Computed values

| Crystal | System | Method | Remark | Share of the assigned vibration in the band [%] |
|---|---|---|---|---|
| α-cristobalite SiO<sub>2</sub>(101) surface with 4.9 single silanol groups per nm² | band of the Hf-O stretch of OH bonded to Hf (mixed with the bend of OH bonded to Hf; the 2nd highest in wavenumber of 3 such; one mode per cell) at the reacting site before the step Hf-O-H* + HfCl4 → Hf-O-HfCl3* + HCl (earlier: HfCl4 binds at O-H and loses Cl as HCl, then H2O replaces the grafted group's Cl with OH, releasing HCl (three times)), cell area 1.6 nm² | r2SCAN+rVV10 | less sure, as it couples to atoms that were held | 41 |